When trigonal SrGeV2O8 in P-3 is calculated with r2SCAN, the effective mass of electrons is 4.00 m0.
When Cs3KRe2O8 in C2/m is calculated with r2SCAN, the effective mass of electrons is 11.00 m0.